Computed values

According to HSE, InAlGa2As2Sb2 [Cm, #8] has a mixing enthalpy with respect to Cm InAl3As2Sb2 and Cm InGa3As2Sb2 of -7.146 meV/atom.